r2SCAN+rVV10//rev-vdW-DF2 gives CH3C(CH3)CH3* dissociation to CH3C(CH2)CH3* + H* at the (10-15) surface of ruthenium (remark: not checked against measurements) a reaction energy (each species adsorbed separately) of -0.73 eV.

rev-vdW-DF2 gives the Langmuir–Hinshelwood step cyclo[CCHCHCH(O)CHCH](a) + O(a) → cyclo[CCCHCH(O)CHCH](a) + OH(a) over Mo(110) (remark: not checked against measurements) a reaction energy (each species adsorbed separately) of 0.53 eV.